Calculated properties

At the LAK on r2SCAN geometries level, a Ga atom (bonded to 5 O; 3.06 Å from the defect) at an O vacancy holding one H (charge -1; as H on metal; the missing O was bonded to 1 In, 1 Ga and 2 Zn; nearest metals Zn at 1.6 Å, Zn at 1.9 Å, Ga at 2.2 Å, In at 2.6 Å and Ga at 3.0 Å) in amorphous phase of InGaZnO4 (3 K/ps quench) (remark: such values missed their lab check; a learned potential made the glass; metals trap two of the electrons, and in HSE06 such forms are almost never as stable as charge +1; the sign means little, as η is near 1) shows a ⁷¹Ga QCC (C_Q) of -8.3 MHz.